Calculated properties

r2SCAN+U gives MnF3 in Imma a net spin moment of 1.00 Bohr magnetons per atom.
r2SCAN+rVV10 predicts that orthorhombic SiAs2 in Pbam has a net spin moment of 0.00 Bohr magnetons per atom.
r2SCAN+U gives eldfellite (sodium iron(III) sulfate) a net spin moment of 0.00 Bohr magnetons per atom.
r2SCAN+U gives Mg1 Ni1 O6 Ti2 in R-3, rhombohedral (remark: the magnetic order is undecided) a net spin moment of 0.20 Bohr magnetons per atom.
DFT-PBE gives Co1 F6 Ru1 in R-3, rhombohedral a net spin moment of 0.62 Bohr magnetons per atom.
DFT-r2SCAN predicts that Ga1 H6 Li1 Sr1 in F-43m, cubic has a net spin moment of 0.00 Bohr magnetons per atom.
DFT-r2SCAN gives Sr2Cu2O5 in Pbam a net spin moment of 0.00 Bohr magnetons per atom.
DFT-PBE predicts that C1 Cr1 Rh6 Sn1 in F-43m, cubic has a net spin moment of 0.25 Bohr magnetons per atom.
DFT-PBEsol gives In1 Ni3 in Pm-3m, cubic a net spin moment of 0.17 Bohr magnetons per atom.
DFT-r2SCAN predicts that F2 O5 Si3 in Ama2, orthorhombic has a net spin moment of 0.00 Bohr magnetons per atom.
r2SCAN+rVV10 gives SrGa3 in Cmcm a net spin moment of 0.00 Bohr magnetons per atom.
DFT-r2SCAN predicts that Bi1 Cs1 F6 Pb1 in P3m1, trigonal has a net spin moment of 0.00 Bohr magnetons per atom.
DFT-r2SCAN gives Cr1 O3 Sb1 in Pnma, orthorhombic a net spin moment of 0.00 Bohr magnetons per atom.
r2SCAN+rVV10 predicts that technetium tetrabromide (TcBr4) in P2/c, monoclinic has a net spin moment of 0.00 Bohr magnetons per atom.
DFT-r2SCAN predicts that RbBaBi2O6 in Fm-3m has a net spin moment of 0.00 Bohr magnetons per atom.
DFT-PBE gives Ga1 Sn1 V6 in Pm-3, cubic a net spin moment of 0.24 Bohr magnetons per atom.
DFT-r2SCAN predicts that As1 K1 Pt1 in P213, cubic has a net spin moment of 0.00 Bohr magnetons per atom.
DFT-r2SCAN gives Ba3 Fe2 O6 in Cm, monoclinic a net spin moment of 0.00 Bohr magnetons per atom.
DFT-r2SCAN predicts that RbTlAlF5 in Pmmm has a net spin moment of 0.00 Bohr magnetons per atom.
r2SCAN+rVV10 gives As1 Sr1 in P-62m, hexagonal a net spin moment of 0.00 Bohr magnetons per atom.
DFT-r2SCAN predicts that SrCd2I6 in P-3m1 has a net spin moment of 0.00 Bohr magnetons per atom.
DFT-r2SCAN gives cesium strontium fluoride (CsSrF3) in Pnma, orthorhombic a net spin moment of 0.00 Bohr magnetons per atom.
DFT-r2SCAN predicts that cesium perchlorate (CsClO4) in I41/amd, tetragonal has a net spin moment of 0.00 Bohr magnetons per atom.
DFT-r2SCAN gives zinc-blende cadmium selenide a net spin moment of 0.00 Bohr magnetons per atom.